Calculated properties

With r²SCAN, we obtain for Sr2LaZn6 [P6/mmm] a NN Zn–Zn separation of 2.60 angstrom, a distance between the nearest lanthanum and zinc atoms of 3.32 angstrom and a distance between the nearest strontium and zinc atoms of 3.32 angstrom.